Relaxed structures from a DFT study of a Ge vacancy near the interface of HfO2 on Ge(001)

They can include metastable forms and reference structures, such as a clean host or a free molecule. Learned potentials proposed many of the starting structures, and made any amorphous part.

A periodic cell (Ge175H8Hf74O172, charge -3, net moment 1 μB), relaxed in HSE06:
429
Lattice="11.3521 11.3521 0 -11.3521 11.3521 0 -0.0988 -0.4446 27.7928" pbc="T T T"
Ge -0.28 8.809 0.439
Ge 0.405 2.464 0.518
Ge -3.171 5.539 0.515
Ge -5.457 7.973 0.496
Ge 5.879 7.959 0.506
Ge 0.394 13.814 0.499
Ge -3.177 16.885 0.527
Ge -0.255 20.161 0.472
Ge -8.646 11.424 0.613
Ge 2.692 11.416 0.599
Ge 3.321 5.018 0.71
Ge -2.589 11.332 0.671
Ge 8.802 11.321 0.696
Ge -6.231 14.603 0.692
Ge 5.123 14.607 0.666
Ge 3.326 16.385 0.688
Ge -1.515 7.037 1.682
Ge -4.27 9.814 1.734
Ge 7.101 9.801 1.724
Ge -1.514 18.389 1.687
Ge 4.221 12.739 1.944
Ge 1.511 4.07 2.014
Ge 4.256 6.891 1.994
Ge 1.31 9.919 1.953
Ge -7.125 12.734 1.978
Ge 1.49 15.448 1.968
Ge 6.966 15.461 2.034
Ge 4.245 18.274 1.961
Ge 1.327 21.281 1.983
Ge -1.198 1.376 2.107
Ge -1.259 12.765 2.062
Ge -4.396 15.473 2.061
Ge -0.042 5.609 3.167
Ge 5.684 11.234 3.212
Ge -0.05 16.963 3.173
Ge -2.858 8.422 3.25
Ge 2.786 8.419 3.258
Ge -5.666 11.232 3.259
Ge -2.851 19.778 3.262
Ge 2.813 19.796 3.284
Ge -2.819 2.754 3.35
Ge -2.866 14.09 3.38
Ge 0.012 11.265 3.503
Ge -8.527 14.019 3.535
Ge 2.799 14.031 3.469
Ge -5.701 16.923 3.53
Ge 5.668 16.954 3.464
Ge -11.251 11.277 3.597
Ge -1.402 4.217 4.725
Ge 1.382 6.974 4.671
Ge 4.244 9.842 4.678
Ge -7.157 9.909 4.745
Ge 7.109 12.619 4.695
Ge -1.448 15.589 4.71
Ge 1.372 18.349 4.658
Ge -4.251 7.052 4.778
Ge 7.107 7.055 4.783
Ge -1.482 9.816 4.766
Ge -4.343 12.693 4.77
Ge 4.229 15.5 4.81
Ge -1.449 21.158 4.77
Ge 1.41 12.671 4.911
Ge -7.054 15.409 4.929
Ge -9.791 12.615 5.063
Ge 2.777 5.552 6.136
Ge -0.026 8.382 6.121
Ge -5.702 8.473 6.134
Ge -2.914 11.252 6.138
Ge 5.696 14.059 6.139
Ge 2.784 16.955 6.136
Ge 0.023 2.801 6.206
Ge -2.823 5.623 6.166
Ge 5.642 8.449 6.166
Ge 2.869 11.223 6.211
Ge 8.498 11.252 6.17
Ge -0.06 14.147 6.192
Ge -2.856 16.965 6.192
Ge -0.003 19.744 6.152
Ge -8.168 11.384 6.545
Ge -5.902 13.786 6.465
Ge -4.258 4.163 7.547
Ge -7.157 7.044 7.54
Ge 4.197 6.989 7.541
Ge -9.896 9.848 7.501
Ge -4.338 15.457 7.475
Ge -1.429 1.34 7.572
Ge -1.429 7.03 7.615
Ge 1.39 9.793 7.558
Ge -4.355 9.92 7.6
Ge 7.078 9.857 7.586
Ge -1.507 12.693 7.565
Ge 4.291 12.672 7.602
Ge 1.394 15.557 7.587
Ge -1.419 18.363 7.602
Ge 1.462 4.162 7.672
Ge -5.956 11.461 8.693
Ge -8.257 13.915 8.698
Ge 5.628 5.545 8.936
Ge -5.73 5.59 8.921
Ge -0.046 11.247 8.932
Ge -2.834 2.779 8.992
Ge -0.002 5.602 9.01
Ge -8.59 8.416 9.005
Ge 2.788 8.387 8.997
Ge -2.871 8.505 8.977
Ge 8.524 8.465 9.01
Ge -11.329 11.243 8.95
Ge 5.689 11.255 9.033
Ge -2.906 14.147 8.985
Ge 2.836 14.119 8.974
Ge -0.019 16.943 9.03
Ge 1.474 1.4 10.225
Ge 4.149 4.149 10.348
Ge -4.302 7.029 10.299
Ge 7.047 7.001 10.298
Ge -7.123 9.904 10.281
Ge -4.378 12.665 10.279
Ge 1.387 12.662 10.315
Ge -1.383 4.169 10.424
Ge 4.214 9.821 10.375
Ge 7.115 12.706 10.41
Ge -1.414 15.493 10.412
Ge 4.228 15.56 10.422
Ge 1.353 7.026 10.476
Ge -1.434 9.884 10.458
Ge 9.962 9.886 10.455
Ge 1.36 18.372 10.467
Ge -2.839 5.678 11.71
Ge -5.75 8.421 11.694
Ge 5.625 8.368 11.748
Ge -8.585 11.284 11.695
Ge 2.782 11.264 11.746
Ge -5.713 14.114 11.746
Ge -2.839 17.018 11.717
Ge 0.055 2.656 11.775
Ge -2.849 11.398 11.798
Ge 0.016 14.017 11.807
Ge 5.666 14.106 11.8
Ge 2.75 5.556 11.851
Ge -0.018 8.475 11.948
Ge 8.578 11.365 11.869
Ge 2.738 16.922 11.875
Ge -0.005 19.814 11.957
Ge -4.324 9.918 13.03
Ge -4.092 4.101 13.089
Ge 7.041 9.906 13.053
Ge -7.212 12.72 13.122
Ge -4.105 15.424 13.067
Ge -7.16 7.007 13.2
Ge 4.182 6.971 13.227
Ge 4.147 12.719 13.153
Ge 1.322 4.131 13.276
Ge -1.476 7.01 13.316
Ge -9.892 9.949 13.308
Ge 1.451 9.926 13.333
Ge 1.316 15.48 13.288
Ge -1.469 18.352 13.317
Ge -1.315 1.353 13.391
Ge -1.36 12.68 13.38
Ge -5.46 5.656 14.279
Ge -5.443 16.989 14.279
Ge -5.87 11.179 14.4
Ge 5.495 11.171 14.417
Ge -0.552 5.092 14.491
Ge -3.179 8.381 14.518
Ge 8.187 8.365 14.531
Ge -2.283 14.643 14.545
Ge -0.564 16.434 14.5
Ge -2.27 3.3 14.554
Ge 3.173 8.736 14.621
Ge -8.19 8.752 14.605
Ge 2.609 2.525 14.671
O -4.579 7.22 14.692
O 6.78 7.211 14.692
Ge 2.598 13.882 14.682
Ge 0.244 0.081 14.902
Ge 0.235 11.436 14.9
O -6.985 10.007 15.214
O 4.361 10.015 15.221
O 1.464 1.329 15.521
H -5.054 11.831 15.538
O 1.455 12.684 15.521
H 6.302 11.834 15.553
H -0.119 5.356 15.921
H -0.116 16.687 15.927
O -5.488 5.202 15.993
O -5.47 16.543 15.995
O -7.871 14.178 16.142
O 3.489 14.174 16.138
O -2.717 3.034 16.248
O -8.749 8.438 16.215
O 2.601 8.441 16.23
O -3.37 8.815 16.236
O 7.985 8.811 16.243
O -2.725 14.384 16.243
O -0.464 10.771 16.34
O 10.889 10.773 16.341
O 3.011 5.617 16.377
O 3.003 16.961 16.364
O -2.891 5.94 16.676
O -2.884 17.294 16.674
Hf -4.774 7.113 16.834
Hf 6.578 7.11 16.835
O 0.03 7.885 17.003
O 0.033 19.237 16.997
O -6.388 8.069 17.184
O 4.972 8.081 17.172
O -7.037 11.892 17.339
O 4.319 11.895 17.347
Hf 1.827 6.888 17.426
Hf -3.887 15.529 17.446
Hf 1.831 18.242 17.415
Hf -3.884 4.178 17.45
Hf -7.337 9.806 17.529
Hf 4.018 9.81 17.536
O -9.275 10.643 17.515
O 2.077 10.643 17.523
O -3.265 11.842 17.511
O 8.087 11.839 17.515
O -5.597 14.372 17.506
O 5.758 14.371 17.499
Hf 3.958 4.375 17.563
Hf 3.964 15.733 17.554
Hf -8.942 12.655 17.697
Hf 2.412 12.654 17.708
O 0.252 5.623 17.919
O 0.256 16.977 17.915
Hf 0.247 9.689 18.033
Hf -5.152 12.448 17.959
Hf 6.206 12.453 17.97
Hf 0.248 21.041 18.029
O 2.19 3.316 18.14
O 2.195 14.67 18.133
Hf -1.527 6.69 18.166
Hf -3.185 9.809 18.152
Hf 8.166 9.806 18.161
O -5.255 10.286 18.186
O 6.096 10.289 18.198
Hf -1.524 18.04 18.161
O -5.527 5.613 18.348
O 5.817 5.619 18.348
O -3.775 7.711 18.518
O 7.57 7.713 18.521
Hf -1.632 12.885 18.546
O 0.478 1.204 18.576
Hf -1.632 1.529 18.552
O 0.48 12.558 18.578
O -1.51 19.952 18.747
O -1.51 8.602 18.756
O 2.784 5.658 18.909
O 1.853 8.306 18.893
O -1.505 10.878 18.897
O 9.844 10.876 18.91
O 2.793 17.013 18.897
O 1.862 19.66 18.881
O -0.914 3.464 18.978
O -3.046 5.248 18.958
O -3.331 14.066 18.957
O 8.015 14.062 18.958
O -0.912 14.82 18.97
O -3.052 16.603 18.953
Hf 0.884 4.262 19.302
Hf 0.888 15.614 19.294
O -7.409 9.873 19.549
O 3.939 9.869 19.556
O -8.48 12.478 19.754
O 2.872 12.476 19.757
Hf -4.59 6.442 19.913
O -5.619 12.324 19.855
O 5.732 12.325 19.865
O -7.112 15.112 19.891
O 4.242 15.111 19.887
Hf -4.593 17.794 19.914
O 0.637 10.217 20.032
O 0.647 21.569 20.025
O -3.629 10.184 20.128
O 7.719 10.184 20.139
O -1.124 6.128 20.174
O -1.127 17.482 20.17
Hf -2.304 4.032 20.464
O -5.399 8.165 20.513
O 5.955 8.166 20.522
Hf -2.303 15.39 20.456
Hf 0.995 0.846 20.649
O -1.314 1.384 20.628
Hf -5.633 10.243 20.557
Hf 5.715 10.244 20.562
O -1.307 12.736 20.621
Hf -8.936 9.104 20.729
Hf 2.412 9.101 20.737
Hf 0.991 12.199 20.654
O 1.227 2.868 20.839
O 1.228 14.222 20.832
Hf 3.389 5.431 20.862
Hf -6.934 13.435 20.911
Hf 4.415 13.44 20.912
Hf 3.39 16.788 20.852
O 1.234 5.435 21.02
Hf -1.831 10.442 21.004
Hf 9.514 10.446 21.017
O 1.236 16.789 21.008
O -3.52 5.45 21.317
O 3.34 7.357 21.34
O -3.519 16.805 21.316
O 3.339 18.712 21.334
O -5.998 5.787 21.467
O 5.355 5.786 21.469
O -0.914 3.926 21.929
Hf -0.373 6.739 21.937
O -1.82 8.606 21.904
O -0.914 15.284 21.921
Hf -0.378 18.096 21.933
O -1.822 19.956 21.909
O -3.305 3.039 22.041
O -7.173 9.566 22.014
O 4.18 9.562 22.022
O -9.332 10.84 21.985
O 2.019 10.838 21.988
O -3.304 14.392 22.033
O 0.89 8.321 22.116
O 0.888 19.674 22.107
O -5.929 11.688 22.221
O 5.427 11.682 22.233
O -0.431 11.231 22.349
Hf -6.197 7.776 22.395
Hf 5.158 7.77 22.401
O 10.924 11.229 22.351
O -2.99 11.532 22.38
O 8.361 11.531 22.397
O 3.029 4.395 22.549
O -8.146 13.106 22.483
O 3.203 13.103 22.482
O -6.02 14.505 22.528
O 5.334 14.497 22.529
O 3.031 15.744 22.534
Hf 1.006 3.891 22.637
Hf 1.005 15.25 22.626
O -4.603 9.241 22.723
O 6.752 9.229 22.745
Hf -1.696 1.878 22.773
Hf -4.591 4.519 22.751
Hf -1.696 13.23 22.761
Hf -4.586 15.869 22.751
Hf -7.708 11.233 23.294
Hf 3.644 11.233 23.298
O 0.336 2.072 23.426
O -1.818 6.448 23.352
O -4.595 6.736 23.352
O 6.754 6.718 23.362
Hf 0.609 9.878 23.434
O 0.334 13.428 23.413
O -1.818 17.795 23.358
Hf 0.615 21.226 23.43
O 0.643 5.724 23.522
O 0.652 17.087 23.51
Hf -2.973 8.21 23.638
Hf 8.381 8.203 23.649
Hf -4.564 11.154 23.748
Hf 6.787 11.146 23.765
Hf -7.509 14.572 23.994
Hf 3.841 14.578 23.987
O -6.751 7.511 24.323
O 4.602 7.506 24.329
O -8.897 9.843 24.272
O 2.448 9.85 24.282
O -1.858 3.392 24.434
O -1.004 9.058 24.426
O -1.858 14.751 24.428
O -0.996 20.399 24.427
O -6.349 10.449 24.62
O 5 10.448 24.629
O -1.986 12.32 24.634
O 9.403 12.307 24.649
O 1.859 3.693 24.687
O -4.006 4.634 24.685
O 1.856 15.051 24.67
O -4.01 15.961 24.697
O 4.835 4.741 24.831
O 6.828 12.933 24.819
O -4.563 12.95 24.787
O 4.844 16.099 24.807
O -3.356 9.9 24.878
O 8.007 9.897 24.892
O -8.255 12.754 24.916
O 3.101 12.761 24.916
Hf -2.027 5.384 25.06
O -11.01 11.174 25.137
O 0.324 11.191 25.128
Hf -2.025 16.734 25.069
Hf 1.122 1.708 25.265
Hf -5.279 6.323 25.279
Hf 6.067 6.311 25.29
Hf 1.123 13.069 25.251
O -3.233 7.034 25.449
Hf 1.431 5.716 25.467
Hf 1.436 17.079 25.452
O -3.237 18.377 25.455
Hf -7.688 8.866 25.575
Hf 3.658 8.858 25.574
Hf -1.605 10.605 25.596
Hf 9.766 10.587 25.607
O 2.181 7.511 25.691
Hf -3.029 13.717 25.699
Hf 8.369 13.69 25.729
O 2.186 18.87 25.692
O -0.385 5.728 26.14
O -0.378 17.083 26.133
O -0.216 2.416 26.678
O -6.122 7.822 26.656
O 5.215 7.808 26.666
O -0.201 13.784 26.66
O -2.747 4.124 26.929
H 0.302 8.001 26.924
O -2.749 15.477 26.936
O 2.537 16.302 26.944
O 2.513 4.958 26.979
O -2.815 11.909 26.998
O 8.576 11.903 27.028
H 5.483 13.758 27.044
H 0.337 19.344 26.962
H -5.863 13.78 27.064
O -8.003 9.964 27.224
O 3.357 9.958 27.226
O -4.642 6.072 27.6
O -1.484 9.745 27.583
O 9.883 9.728 27.596
O -9.781 12.246 27.592
O 1.569 12.245 27.583
O -4.643 17.427 27.607

A periodic cell (Ge175H8Hf74O172, charge -4), relaxed in HSE06:
429
Lattice="11.3521 11.3521 0 -11.3521 11.3521 0 -0.0988 -0.4446 27.7928" pbc="T T T"
Ge -0.286 8.812 0.448
Ge 0.388 2.477 0.507
Ge -3.178 5.543 0.515
Ge -5.461 7.974 0.497
Ge 5.873 7.964 0.502
Ge 0.39 13.815 0.501
Ge -3.186 16.886 0.527
Ge -0.272 20.168 0.465
Ge -8.658 11.433 0.607
Ge 2.687 11.419 0.599
Ge 3.315 5.025 0.705
Ge -2.592 11.332 0.673
Ge 8.776 11.334 0.684
Ge -6.24 14.607 0.69
Ge 5.116 14.613 0.674
Ge 3.321 16.389 0.694
Ge -1.528 7.045 1.689
Ge -4.279 9.819 1.733
Ge 7.094 9.8 1.726
Ge -1.525 18.392 1.686
Ge 4.216 12.741 1.948
Ge 1.495 4.083 1.997
Ge 4.247 6.9 1.985
Ge 1.304 9.925 1.959
Ge -7.139 12.741 1.976
Ge 1.482 15.452 1.97
Ge 6.955 15.475 2.042
Ge 4.235 18.282 1.961
Ge 1.314 21.284 1.971
Ge -1.227 1.391 2.086
Ge -1.263 12.767 2.062
Ge -4.403 15.475 2.059
Ge -0.052 5.616 3.166
Ge 5.678 11.234 3.216
Ge -0.058 16.969 3.179
Ge -2.87 8.432 3.258
Ge 2.779 8.42 3.261
Ge -5.679 11.235 3.256
Ge -2.86 19.774 3.269
Ge 2.81 19.812 3.285
Ge -2.831 2.766 3.353
Ge -2.876 14.087 3.382
Ge 0.002 11.269 3.511
Ge -8.555 14.031 3.521
Ge 2.794 14.036 3.473
Ge -5.717 16.927 3.521
Ge 5.66 16.973 3.473
Ge -11.287 11.285 3.564
Ge -1.415 4.229 4.729
Ge 1.376 6.973 4.676
Ge 4.24 9.84 4.683
Ge 7.104 12.622 4.697
Ge -1.458 15.589 4.711
Ge 1.365 18.361 4.656
Ge 7.1 7.043 4.784
Ge -4.27 7.08 4.796
Ge -1.495 9.824 4.78
Ge -7.186 9.94 4.753
Ge -4.355 12.693 4.77
Ge 4.224 15.509 4.813
Ge -1.455 21.158 4.765
Ge 1.406 12.675 4.916
Ge -7.06 15.408 4.91
Ge -9.836 12.608 5.019
Ge 2.772 5.54 6.131
Ge -0.034 8.382 6.124
Ge 5.692 14.065 6.141
Ge 2.781 16.969 6.138
Ge 0.016 2.805 6.192
Ge -2.833 5.64 6.168
Ge 5.638 8.441 6.168
Ge -5.713 8.519 6.154
Ge 2.864 11.222 6.215
Ge -2.937 11.251 6.156
Ge 8.496 11.252 6.169
Ge -0.066 14.15 6.197
Ge -2.875 16.944 6.206
Ge 0.003 19.761 6.162
Ge -5.968 13.744 6.448
Ge -8.172 11.496 6.516
Ge -4.26 4.171 7.548
Ge 4.194 6.975 7.541
Ge -7.159 7.061 7.541
Ge -9.869 9.883 7.476
Ge -4.365 15.414 7.47
Ge -1.427 1.343 7.568
Ge -1.43 7.03 7.627
Ge 1.385 9.79 7.563
Ge 7.077 9.853 7.585
Ge -1.515 12.695 7.569
Ge 4.288 12.674 7.603
Ge 1.393 15.564 7.586
Ge -1.422 18.361 7.592
Ge 1.477 4.132 7.673
Ge -4.388 9.964 7.659
Ge -5.98 11.575 8.728
Ge -8.226 13.858 8.686
Ge 5.627 5.524 8.933
Ge -5.73 5.602 8.922
Ge -11.322 11.241 8.942
Ge -0.052 11.245 8.937
Ge -2.833 2.781 8.988
Ge 0.009 5.584 8.995
Ge 2.787 8.377 8.996
Ge -8.572 8.455 9.004
Ge -2.878 8.516 8.973
Ge 8.524 8.458 9.009
Ge 5.688 11.253 9.031
Ge -2.916 14.134 9.002
Ge 2.835 14.123 8.976
Ge -0.016 16.954 9.031
Ge 1.486 1.385 10.228
Ge 4.163 4.114 10.347
Ge -4.296 7.032 10.307
Ge 7.046 6.988 10.293
Ge -7.071 9.916 10.284
Ge -4.333 12.618 10.323
Ge 1.387 12.661 10.315
Ge -1.376 4.164 10.423
Ge 4.213 9.815 10.373
Ge 9.965 9.885 10.447
Ge 7.116 12.705 10.408
Ge -1.411 15.494 10.405
Ge 4.231 15.565 10.421
Ge 1.358 7.006 10.474
Ge -1.431 9.877 10.471
Ge 1.373 18.391 10.453
Ge -2.834 5.672 11.706
Ge -5.753 8.413 11.707
Ge 5.627 8.36 11.743
Ge -8.568 11.266 11.695
Ge 2.782 11.259 11.745
Ge -2.836 17.011 11.718
Ge 0.064 2.646 11.77
Ge 2.765 5.534 11.842
Ge -2.811 11.399 11.841
Ge 0.019 14.02 11.808
Ge -5.681 14.096 11.753
Ge 5.67 14.107 11.8
Ge -0.01 8.46 11.944
Ge 8.581 11.362 11.864
Ge 2.74 16.931 11.87
Ge 0 19.816 11.951
Ge -4.314 9.912 13.037
Ge 7.044 9.9 13.047
Ge -4.084 4.096 13.095
Ge -7.202 12.713 13.122
Ge -4.093 15.419 13.082
Ge -7.153 6.996 13.211
Ge 4.184 6.961 13.223
Ge 4.151 12.715 13.15
Ge 1.328 4.122 13.274
Ge -1.473 7.003 13.318
Ge -9.885 9.944 13.309
Ge 1.454 9.92 13.335
Ge 1.325 15.482 13.282
Ge -1.464 18.352 13.31
Ge -1.309 1.347 13.388
Ge -1.333 12.683 13.405
Ge -5.457 5.645 14.287
Ge -5.436 16.987 14.28
Ge -5.866 11.17 14.403
Ge 5.499 11.164 14.413
Ge -0.543 5.084 14.488
Ge -3.178 8.374 14.522
Ge 8.191 8.363 14.529
Ge -0.55 16.44 14.498
Ge -2.259 3.292 14.559
Ge -8.19 8.742 14.609
Ge 3.178 8.73 14.618
Ge -2.265 14.646 14.56
Ge 2.617 2.516 14.667
O -4.579 7.212 14.703
O 6.782 7.212 14.697
Ge 2.611 13.885 14.681
Ge 0.25 0.073 14.898
Ge 0.25 11.441 14.907
O -6.984 9.998 15.221
O 4.369 10.007 15.223
O 1.469 1.322 15.524
H -5.057 11.822 15.55
O 1.481 12.681 15.534
H 6.304 11.829 15.551
H -0.113 5.351 15.918
H -0.1 16.706 15.922
O -5.481 5.194 16.005
O -5.47 16.543 15.999
O -7.873 14.174 16.146
O 3.504 14.185 16.136
O -8.751 8.438 16.224
O 2.605 8.439 16.23
O -3.367 8.807 16.244
O 7.99 8.808 16.244
O -2.702 3.03 16.26
O -0.454 10.774 16.346
O 10.891 10.771 16.341
O -2.7 14.383 16.263
O 3.011 5.615 16.377
O 3.004 16.965 16.37
O -2.89 5.938 16.681
O -2.884 17.292 16.679
Hf -4.773 7.111 16.84
Hf 6.58 7.107 16.836
O 0.03 7.886 17.005
O 0.027 19.237 17.005
O -6.389 8.063 17.194
O 4.972 8.073 17.183
O -7.041 11.887 17.337
O 4.318 11.892 17.343
Hf -3.88 4.177 17.45
Hf 1.828 6.888 17.425
Hf -3.882 15.527 17.449
Hf 1.828 18.242 17.421
Hf -7.341 9.801 17.527
Hf 4.018 9.805 17.534
O -9.278 10.641 17.524
O 2.079 10.641 17.529
O -3.268 11.841 17.511
O 8.084 11.839 17.508
O -5.592 14.368 17.503
O 5.763 14.369 17.504
Hf 3.96 4.374 17.561
Hf 3.968 15.735 17.555
Hf -8.945 12.656 17.687
Hf 2.413 12.653 17.703
O 0.252 5.625 17.923
O 0.254 16.978 17.924
Hf 0.247 9.689 18.033
Hf -5.157 12.442 17.952
Hf 6.203 12.449 17.965
Hf 0.244 21.042 18.029
O 2.191 3.315 18.141
O 2.198 14.668 18.13
Hf -1.527 6.691 18.169
Hf -3.185 9.807 18.153
Hf 8.165 9.805 18.155
O -5.256 10.281 18.188
O 6.097 10.285 18.196
Hf -1.526 18.043 18.169
O -5.529 5.612 18.356
O 5.819 5.614 18.352
Hf -1.633 1.532 18.54
O -3.772 7.708 18.524
O 7.575 7.709 18.522
Hf -1.634 12.887 18.542
O 0.479 1.206 18.572
O 0.482 12.56 18.578
O -1.509 8.604 18.758
O -1.511 19.954 18.763
O 2.786 5.658 18.907
O 1.856 8.305 18.893
O -1.507 10.881 18.897
O 9.844 10.879 18.892
O 2.791 17.012 18.901
O 1.855 19.659 18.889
O -0.913 3.465 18.977
O -3.047 5.245 18.961
O -3.328 14.065 18.965
O 8.019 14.059 18.962
O -0.91 14.82 18.975
O -3.05 16.601 18.958
Hf 0.885 4.261 19.301
Hf 0.891 15.609 19.294
O -7.413 9.87 19.55
O 3.943 9.869 19.555
O -8.48 12.477 19.75
O 2.873 12.476 19.757
Hf -4.589 6.44 19.917
O -5.621 12.321 19.85
O 5.733 12.323 19.86
O -7.111 15.112 19.889
O 4.242 15.111 19.888
Hf -4.593 17.792 19.915
O 0.636 10.217 20.032
O 0.628 21.567 20.032
O -3.63 10.183 20.13
O 7.725 10.183 20.134
O -1.127 6.134 20.176
O -1.131 17.483 20.177
Hf -2.306 4.027 20.463
O -5.399 8.163 20.515
O 5.954 8.164 20.518
Hf -2.304 15.387 20.46
Hf 0.996 0.848 20.642
O -1.31 1.378 20.619
Hf -5.635 10.241 20.554
Hf 5.72 10.242 20.561
O -1.306 12.734 20.621
Hf -8.939 9.103 20.732
Hf 2.415 9.103 20.736
Hf 0.99 12.199 20.651
O 1.227 2.868 20.839
O 1.23 14.221 20.835
Hf 3.388 5.432 20.859
Hf -6.935 13.434 20.905
Hf 4.416 13.437 20.909
Hf 3.39 16.787 20.854
O 1.233 5.435 21.017
Hf -1.831 10.444 21.004
Hf 9.528 10.441 21.002
O 1.235 16.787 21.009
O -3.52 5.445 21.321
O 3.338 7.358 21.338
O -3.523 16.801 21.319
O 3.338 18.711 21.336
O -5.998 5.786 21.471
O 5.353 5.787 21.47
O -0.915 3.92 21.925
Hf -0.373 6.744 21.937
O -1.819 8.607 21.905
O -0.914 15.278 21.925
Hf -0.377 18.096 21.936
O -1.818 19.955 21.907
O -3.306 3.034 22.04
O -7.173 9.565 22.015
O 4.18 9.563 22.02
O -9.333 10.84 21.981
O 2.02 10.84 21.987
O -3.305 14.391 22.038
O 0.891 8.323 22.116
O 0.89 19.675 22.111
O -5.928 11.685 22.218
O 5.427 11.683 22.227
O -0.43 11.232 22.349
Hf -6.196 7.775 22.398
Hf 5.158 7.772 22.399
O 10.921 11.232 22.352
O -2.99 11.531 22.38
O 8.364 11.526 22.386
O 3.027 4.392 22.543
O -8.146 13.104 22.479
O 3.206 13.104 22.482
O -6.021 14.501 22.522
O 5.334 14.497 22.525
O 3.031 15.744 22.536
Hf 1.003 3.891 22.636
Hf 1.006 15.248 22.629
O -4.602 9.238 22.727
O 6.751 9.233 22.733
Hf -1.693 1.871 22.766
Hf -4.591 4.516 22.756
Hf -1.695 13.231 22.765
Hf -4.592 15.868 22.754
Hf -7.708 11.234 23.293
Hf 3.646 11.234 23.297
O 0.336 2.072 23.427
O -1.817 6.448 23.354
O -4.594 6.732 23.355
O 6.756 6.724 23.359
Hf 0.61 9.879 23.434
O 0.336 13.427 23.418
O -1.817 17.796 23.358
Hf 0.611 21.229 23.432
O 0.644 5.725 23.517
O 0.652 17.084 23.511
Hf -2.972 8.209 23.64
Hf 8.381 8.205 23.643
Hf -4.564 11.154 23.748
Hf 6.792 11.152 23.755
Hf -7.51 14.571 23.989
Hf 3.843 14.575 23.987
O -6.752 7.51 24.324
O 4.6 7.508 24.326
O -8.9 9.847 24.271
O 2.45 9.854 24.28
O -1.857 3.396 24.429
O -1.003 9.058 24.426
O -1.858 14.751 24.43
O -1 20.403 24.427
O 5.003 10.449 24.623
O -6.35 10.451 24.618
O -1.982 12.32 24.634
O 9.386 12.31 24.639
O 1.86 3.694 24.683
O -4.005 4.627 24.692
O 1.859 15.049 24.672
O -4.008 15.967 24.696
O 4.844 4.744 24.807
O -4.558 12.95 24.787
O 6.814 12.943 24.801
O 4.848 16.099 24.801
O -3.355 9.901 24.878
O 8.002 9.897 24.884
O -8.253 12.755 24.912
O 3.104 12.76 24.915
Hf -2.024 5.384 25.064
O -11.019 11.179 25.134
O 0.326 11.189 25.13
Hf -2.026 16.734 25.072
Hf 1.122 1.709 25.267
Hf -5.28 6.323 25.284
Hf 6.069 6.317 25.288
Hf 1.125 13.068 25.257
O -3.233 7.033 25.45
Hf 1.435 5.722 25.462
Hf 1.437 17.078 25.455
O -3.237 18.381 25.452
Hf -7.691 8.868 25.576
Hf 3.66 8.863 25.573
Hf -1.603 10.605 25.598
Hf 9.756 10.594 25.604
O 2.18 7.519 25.683
Hf -3.024 13.714 25.705
Hf 8.354 13.703 25.716
O 2.185 18.87 25.689
O -0.381 5.729 26.137
O -0.377 17.081 26.134
O -0.227 2.421 26.662
O -6.126 7.825 26.655
O 5.22 7.818 26.658
O -0.205 13.783 26.659
O -2.747 4.127 26.93
H 0.298 7.999 26.934
O -2.751 15.48 26.933
O 2.538 16.303 26.945
H 0.296 19.348 26.944
O 2.531 4.966 26.96
O -2.813 11.91 26.997
O 8.551 11.908 27.008
H -5.874 13.791 27.06
H 5.48 13.769 27.052
O -8.016 9.974 27.213
O 3.352 9.962 27.223
O -4.651 6.071 27.59
O -1.484 9.749 27.582
O 9.866 9.742 27.591
O -9.793 12.258 27.58
O 1.571 12.251 27.577
O -4.651 17.428 27.599
